Calculations on the gas-phase DEA reaction AsOF$_3$ + e⁻ → AsOF$_2$ + F⁻ with ωB97M-V//ωB97X-D3(BJ) (remark: not checked against measurements; unsure, as CCSD(T) disagrees) yield a thermochemical threshold energy at 0 K of 0.91 eV.

Calculations on the gas-phase dissociative ionization e⁻ + La(OH)2 → La(OH) + OH⁺ + 2 e⁻ with CCSD(T)//ωB97X-D3(BJ) (remark: not checked against measurements) yield a thermochemical threshold energy at 0 K of 18.00 eV.

With PBE0-D3(BJ)//ωB97X-D3(BJ), we obtain for the reaction MnCl(CO)(g) + e⁻ → Mn(CO)⁺(g) + Cl(g) + 2e⁻ (remark: not checked against measurements) a thermochemical threshold energy at 0 K of 11.08 eV.

With PBE0-D3(BJ)//ωB97X-D3(BJ), we obtain for the process e⁻ + C$_2$H$_5$Br → CH$_2$Br⁻ + CH$_3$ (DEA, gas phase) (parent molecule: bromoethane) (remark: not checked against measurements) a thermochemical threshold energy at 0 K of 3.00 eV.

Calculations on the gas-phase dissociative electron attachment e⁻ + GaMe2(OH) → GaMe(OH)⁻ + CH3 with PBE0-D3(BJ)//ωB97X-D3(BJ) (remark: not checked against measurements) yield a thermochemical threshold energy at 0 K of 1.83 eV.

With B2GP-PLYP-D3(BJ)//ωB97X-D3(BJ), we obtain for the gas-phase dissociative electron attachment e⁻ + BCl2(NCO) → BCl2⁻ + NCO (remark: not checked against measurements) a thermochemical threshold energy at 0 K of 4.53 eV.

With r2SCAN-D4//ωB97X-D3(BJ), we obtain for the gas-phase dissociative ionization e⁻ + Ni(CO)3(thf) → Ni(CO)2(thf)⁺ + CO + 2 e⁻ (thf: tetrahydrofuran) (remark: not checked against measurements; the double hybrid and the other functionals disagree) a thermochemical threshold energy at 0 K of 8.35 eV.

With CCSD(T)//ωB97X-D3(BJ), we obtain for the gas-phase ion-pair formation e⁻ + AlMe2(iBu) → AlMe(iBu)⁺ + CH3⁻ + e⁻ (remark: not checked against measurements) a thermochemical threshold energy at 0 K of 9.32 eV.

With ωB97M-V//ωB97X-D3(BJ), we obtain for the gas-phase dissociative electron attachment e⁻ + SeHBr → SeBr⁻ + H (remark: not checked against measurements) a thermochemical threshold energy at 0 K of 0.54 eV.

With ωB97M-V//ωB97X-D3(BJ), we obtain for the gas-phase dissociative ionization e⁻ + ZnMe(CH2Ph) → ZnMe + CH2Ph⁺ + 2 e⁻ (remark: not checked against measurements) a thermochemical threshold energy at 0 K of 9.80 eV.

Calculations on the gas-phase dissociative ionization e⁻ + SiMe3(NH2) → SiMe3 + NH2⁺ + 2 e⁻ with r2SCAN-D4//ωB97X-D3(BJ) (remark: not checked against measurements) yield a thermochemical threshold energy at 0 K of 15.42 eV.

With ωB97M-V//ωB97X-D3(BJ), we obtain for the gas-phase ion-pair formation e⁻ + CHI2 → CHI⁺ + I⁻ + e⁻ (remark: not checked against measurements) a thermochemical threshold energy at 0 K of 8.11 eV.